Crystal & System & Theory & Remark & ΔE$_{ads}$ for the molecularly adsorbed state (negative = stable) [eV] \\
\hline
amorphous SiO$_2$ surface with an OH density of 4.1 nm⁻² & tetraisopropoxohafnium adsorbed, 1.45 nm² cell & r²SCAN+rVV10 & not checked against measurements; one patch of a glass that a learned potential made; the slab has a lower form & -1.68 \\
Cu(111) (clean surface) & ethanethiol adsorbed, 0.88 nm² cell & RPBE//r²SCAN+rVV10 & not checked against measurements & 0.07 \\
clean Si$_{0.5}$Ge$_{0.5}$(100)-p(2×2) with buckled dimers & B2H6 adsorbed, 1.22 nm² cell & optB88-vdW//r²SCAN+rVV10 & not checked against measurements; one random arrangement of the alloy & -0.41 \\
amorphous Al$_2$O$_3$ surface with an OH density of 7.2 nm⁻² & MoO2Cl2 adsorbed on a full inhibitor layer of HCOOH (bound by HCOOH + OH* → CHO2* + H2O; 4.5 per nm²), 1.11 nm² cell & HSE06-D3(BJ)//r²SCAN+rVV10 & not checked against measurements; one patch of a glass that a learned potential made; the slab has a lower form & -1.10 \\
Ru(0001) (clean surface) & tetrakis(ethylmethylamido)hafnium adsorbed on a full inhibitor layer of 3-hexyne (bound by hexyne → C6H9* + ½ H2; 3.2 per nm²), less one molecule per cell,, 1.57 nm² cell & r²SCAN+rVV10 & not checked against measurements & -0.76 \\
bare (100) face of TiN & tricarbonyl(trimethylenemethane)ruthenium adsorbed on a full inhibitor layer of hexanethiol (bound by HexSH → C6H13S* + ½ H2; 5.6 per nm²), 1.78 nm² cell & rev-vdW-DF2//r²SCAN+rVV10 & not checked against measurements; its electronic state is in doubt & -0.24 \\
amorphous HfO$_2$ surface with an OH density of 6.7 nm⁻² & tetrakis(dimethylamido)hafnium adsorbed on a full inhibitor layer of trimethoxy(phenyl)silane (bound by SiPh(OMe)3 + H* → SiC8H11O2* + CH4O; 2.5 per nm²), less one molecule per cell,, 1.19 nm² cell & r²SCAN+rVV10 & not checked against measurements; one patch of a glass that a learned potential made; the reference layer relaxed to a lower form & -0.97 \\
a-MoO$_3$ surface (4.1 OH nm⁻²) representing the native oxide of molybdenum & MoCl5 adsorbed, 1.46 nm² cell & HSE06-D3(BJ)//r²SCAN+rVV10 & not checked against measurements; one patch of a glass that a learned potential made & -0.95 \\